First-principles data

Compound	Space group	System	Functional	Remark	Result
Al2Bi2Se5	P-3m1, trigonal	-	PET-OMat-S (machine-learned potential)	doubtful: it includes the strain energy of another functional's geometry	formation energy per atom -0.41 eV atom⁻¹
Cu3CS4	I-42m, tetragonal	uniaxial strain ∥ [001]: -0.5%	PET-MAD-S 1.6 (machine-learned potential)	-	strain energy 0.092 meV/atom; uniaxial normal stress (compression negative) -0.387 GPa
Nb8Au	I4/mmm, tetragonal	+2% (001) biaxial strain	DFT-HSE06	-	cell volume per atom 18.1 A^3/atom
Mg4BC	P-3m1, trigonal	P-3m1 site ordering, fraction of unlike pairs = 0%	DFT-PBEsol	-	DOS within ~0.4 eV of EF 0.256 states/eV per atom; energy per atom referenced to the P3m1 atomic arrangement 208.8 meV/atom
Rb3CoH6	Fm-3m, cubic	-1.2% (111) biaxial strain	B1WC	-	calculated VBM–CBM gap 3.92 eV
TaNbVN3	P3m1	+1% biaxial strain in the (0001) plane	DFT-PBEsol	-	cell volume per atom 10.1 A^3/atom
W3Ru4Ti	I4/mmm, tetragonal	-	HISS	-	calculated VBM–CBM gap 0.00 eV
TaPdTe4	Cm, monoclinic	-	DFT-HSE06	-	calculated VBM–CBM gap 0.00 eV